DFT results

r²SCAN+rVV10 predicts that CoCp(CO)2 adsorbed on bare rutile SnO2(110) (coverage 0.78 per nm², intact) (remark: not checked against measurements; depends on the slab's thickness) has an Ead (negative values indicate attraction to the surface) of -1.80 eV. r²SCAN+rVV10 predicts that Sn(NMe2)4 adsorbed on amorphous SiO2 with 4.1 Si-CH3 per nm² (non-dissociative adsorption, θ = 0.69 nm⁻²) (remark: not checked against measurements; one small patch, and a learned potential made the glass) has an Ead (negative values indicate attraction to the surface) of -0.78 eV. HSE06-D3//r²SCAN+rVV10 predicts that hexafluorobutadiene adsorbed on Si(100)-(2×1), with one H on each dimer atom (non-dissociative adsorption, θ = 0.85 nm⁻²) (remark: not checked against measurements; at best metastable, as a reacted form is lower in r2SCAN+rVV10) has an Ead (negative values indicate attraction to the surface) of -0.30 eV. r²SCAN+rVV10//rev-vdW-DF2 gives Rh(hfac)(CO)2 adsorbed on Rh(111) (hfac: hexafluoroacetylacetonate) (remark: the same calculation in rev-vdW-DF2 missed its lab check; the slab's lower magnetic state isn't used) an adsorption energy, with more negative values meaning stronger binding of -4.25 eV and an energy of formation from Rh(s), CH4(g), H2O(g), HF(g) and H2(g) of 11.16 eV. rev-vdW-DF2 gives HCl adsorbed on bare RuAl(110) (coverage 1.00 per nm², intact) (remark: the same calculation in r2SCAN+rVV10 missed its lab check; at best metastable, as a reacted form is lower in r2SCAN+rVV10) an Ead (negative values indicate attraction to the surface) of -0.42 eV. RPBE-D3//r²SCAN+rVV10 gives AlCl3 adsorption on OH- and H-covered Ge(100)-2×1, one OH and one H per dimer, all OH on the same side of the row (non-dissociative adsorption, θ = 0.78 nm⁻²) (remark: not checked against measurements; counts from the monomer, though the vapour can be largely dimers) an Ead (negative values indicate attraction to the surface) of -2.03 eV. r²SCAN+rVV10 gives WF6 adsorbed on Mo(110), with half a layer of O in threefold hollows (2×1) (coverage 0.89 per nm², intact) (remark: not checked against measurements) an Ead (negative values indicate attraction to the surface) of -0.87 eV. rev-vdW-DF2 gives SiMe3(OH) adsorbed on Ru(0001), with a quarter layer of O in hcp hollows (2×2) (non-dissociative adsorption, θ = 0.99 nm⁻²) (remark: not checked against measurements) an Ead (negative values indicate attraction to the surface) of -1.13 eV.